Formula & Space group & Functional & Result & observed \\
\hline
lithium tin bromide (Li$_2$SnBr$_6$) & R$\bar{3}$ & HSE06 & calculated direct band gap 2.96 eV & - \\
Ca$_3$S$_2$O$_{11}$Te & P1 & HSE06 & calculated direct band gap 6.12 eV & - \\
Sr(NO2)2 & Cm & HSE06 & calculated direct band gap 4.14 eV; density 2.57 g cm⁻³; decomposition energy ΔE$_d$ (compound minus competing phases) 148 meV per atom & Sr(NO2)2 (phase not stated): density 2.8 g/cm³ (298 K) \\
tetragonal spinel Mn$_2$ZnO$_4$ & - & r²SCAN+U & calculated direct band gap 1.56 eV & band gap 1.7 eV (spinel, p-type) \\